DFT results

- tetragonal Rh<sub>2</sub>NpGe<sub>2</sub> (#139): BEEF-vdW (remark: doubtful: the cell isn't fully relaxed) density of electronic states g(E) within roughly 0.2 eV on either side of the Fermi level 2.521 states/eV per atom, spin polarization near E<sub>F</sub> 81.56 %, max. atomic spin moment m<sub>s</sub> 4.002 μ_B
- rhombohedral Cd<sub>2</sub>SbCl (#160): PBEsol calculated E<sub>gap</sub> 0.00 eV
- tetragonal AlGaY<sub>2</sub> (#123): MS1 cell volume per atom 23.1 Å³ per atom
- cubic Ga<sub>6</sub>Ba<sub>4</sub>O<sub>12</sub>S (#217), constrained to the Sr<sub>4</sub>Ga<sub>6</sub>O<sub>12</sub>S lattice: DD-r²SCANH calculated minimum direct band gap 4.968 eV, median photon energy of the optical transitions 12.16 eV